Simulation summary

When Bi(Si) in trigonal PdSc6Si2 (P31m) (sublattice concentration 1/6) is calculated with PBEsol (remark: doubtful: the cells may differ in a second way, such as a distortion that only some of them made, so their differences needn't come from the stated change), the average DOS within approximately ±0.4 eV of the Fermi level is 1.201 states/eV per atom.
We ran r2SCAN on Sr(Ba) in cubic BaInPt4 (F-43m) (sublattice concentration 1/4) and found that its average DOS within approximately ±0.4 eV of the Fermi level is 0.347 states/eV per atom.
We ran HSE06 on Li(Mg) in monoclinic LaMg4Zn8 (C2/m) (sublattice concentration 1/8) and found that its average DOS within approximately ±0.4 eV of the Fermi level is 0.261 states/eV per atom.
We ran PBEsol on Cu(Au) in monoclinic AuPd3Te8 (C2/m) (sublattice concentration 1/4) and found that its average DOS within approximately ±0.4 eV of the Fermi level is 0.485 states/eV per atom.
When orthorhombic Ag2AuIn2 (Fmm2) is calculated with r2SCAN, the average DOS within approximately ±0.4 eV of the Fermi level is 0.290 states/eV per atom.
When Fe11CoNi4 (C2/m) is calculated with PBEsol, the average DOS within approximately ±0.4 eV of the Fermi level is 1.015 states/eV per atom, the spin polarisation near the Fermi level is -34.18 % and the maximum local spin moment is 2.551 μ_B.
We ran r2SCAN on Ag(Au) in tetragonal AuCoNSr2 (P4/mmm) (sublattice concentration 1/6) and found that its average DOS within approximately ±0.4 eV of the Fermi level is 0.426 states/eV per atom.
We ran LAK on neutral V(Se) in rhombohedral BiSc2Se (R3m) (28-atom supercell) and found that its average DOS within approximately ±0.4 eV of the Fermi level is 0.606 states/eV per atom.
We ran BEEF-vdW on orthorhombic CoCu2Zr (Fmmm) and found that its average DOS within approximately ±0.4 eV of the Fermi level is 0.391 states/eV per atom.
We ran MS-B86bl on Ca(Sr) in rhombohedral BaPtSrZn (R3m) (sublattice concentration 1/7) and found that its average DOS within approximately ±0.4 eV of the Fermi level is 0.718 states/eV per atom.
We ran LDA on neutral Sc(Ga) (14-fold site) in cubic CoGa3Sc (Pm-3m) (30-atom supercell) and found that its average DOS within approximately ±0.4 eV of the Fermi level is 0.594 states/eV per atom.
We ran HISS on monoclinic Co4Ge4Zr3 (C2/m) and found that its average DOS within approximately ±0.4 eV of the Fermi level is 0.320 states/eV per atom.
When neutral V(Ni) (site 1 of 2) in hexagonal Ni2TeY2 (P-6m2) (35-atom supercell) is calculated with HISS, the average DOS within approximately ±0.4 eV of the Fermi level is 0.550 states/eV per atom.
We ran HSE06 on S(As) in tetragonal As2In4NP (P-42m) (sublattice concentration 1/8) and found that its average DOS within approximately ±0.4 eV of the Fermi level is 0.084 states/eV per atom.
We ran TM on tetragonal Ca3Ir4Si4 (I-42m) and found that its average DOS within approximately ±0.4 eV of the Fermi level is 0.390 states/eV per atom.
When Ca(Sr) in cubic AlHfO6Sr2 (Fm-3m) (sublattice concentration 1/8) is calculated with PBEsol, the average DOS within approximately ±0.4 eV of the Fermi level is 0.509 states/eV per atom.
We ran TM on tetragonal C2TaTi (P4mm) and found that its average DOS within approximately ±0.4 eV of the Fermi level is 0.283 states/eV per atom.
We ran AM05 on Al (I4/mmm) and found that its average DOS within approximately ±0.4 eV of the Fermi level is 0.374 states/eV per atom.
When hexagonal AlAsC2Nb4 (P-6m2) is calculated with rev-vdW-DF2, the average DOS within approximately ±0.4 eV of the Fermi level is 0.379 states/eV per atom.
When neutral V(Te) (3-fold site) in triclinic BiGeTe3 (P-1) (30-atom supercell) is calculated with LDA, the average DOS within approximately ±0.4 eV of the Fermi level is 0.517 states/eV per atom.
We ran rev-vdW-DF2 on neutral Ga(i) in monoclinic Ga2IrSr2 (C2/m) (30-atom supercell) and found that its average DOS within approximately ±0.4 eV of the Fermi level is 0.645 states/eV per atom.
We ran PBEsol on neutral Mg(In) in trigonal In2Mg3Pd4 (P-3m1) (36-atom supercell) and found that its average DOS within approximately ±0.4 eV of the Fermi level is 0.372 states/eV per atom.
We ran r2SCAN+SOC on triclinic Ba3GaZn3 (P-1) and found that its average DOS within approximately ±0.4 eV of the Fermi level is 0.789 states/eV per atom.
When Ge(As) in monoclinic AsSbSe2Y4 (P2/m) (sublattice concentration 1/4) is calculated with BEEF-vdW, the average DOS within approximately ±0.4 eV of the Fermi level is 0.352 states/eV per atom.
We ran HSE06 on neutral V(Si) (3-fold site) in monoclinic Ni2Si4Zr3 (C2/m) (27-atom supercell) and found that its average DOS within approximately ±0.4 eV of the Fermi level is 0.361 states/eV per atom.
When Ga(Mn) in A-site-ordered perovskite Cu3EuMn4O12 (sublattice concentration 1/8) is calculated with PBEsol (remark: not the ground state), the average DOS within approximately ±0.4 eV of the Fermi level is 0.491 states/eV per atom, the spin polarisation near the Fermi level is 67.20 %, the total spin moment ms of the cell is 27.71 μ_B and the maximum local spin moment is 6.236 μ_B.
When trigonal C2HfSc3Sn2 (P3m1) is calculated with r2SCAN, the average DOS within approximately ±0.4 eV of the Fermi level is 0.317 states/eV per atom.
When tetragonal AgCa2NRh (P4/mmm) is calculated with r2SCAN+SOC, the average DOS within approximately ±0.4 eV of the Fermi level is 0.368 states/eV per atom.
We ran v2-sregTM on tetragonal Hf3Ir12Sc (P4/mmm) and found that its average DOS within approximately ±0.4 eV of the Fermi level is 0.819 states/eV per atom.
We ran OFR2 on W(Ag) in tetragonal AgTi2 (I4/mmm) (sublattice concentration 1/9) and found that its average DOS within approximately ±0.4 eV of the Fermi level is 0.711 states/eV per atom.
When neutral V(Sr) in cubic AgBaPdSr (F-43m) (32-atom supercell) is calculated with HSE06, the average DOS within approximately ±0.4 eV of the Fermi level is 0.403 states/eV per atom.
When neutral V(Ba) (13-fold site) in tetragonal Ba2S (P4/nmm) (24-atom supercell) is calculated with HISS, the average DOS within approximately ±0.4 eV of the Fermi level is 0.689 states/eV per atom.